First-principles data

r²SCAN+rVV10 predicts that Fm-3m Ag(111) on C2/m NbTe2(20-1), fit 2 has a separation work of 1.04 J m-2, a shortest nearest-neighbour distance across the interface of 2.79 Å and a Φ(Ag) − Φ(NbTe$_2$) of -0.546 eV.

r²SCAN+rVV10 gives a NbRh$_3$ (100)/As$_2$Te$_3$ (001) stack (remark: this method failed a lab check: work of separation) a separation work of 3.20 J m-2.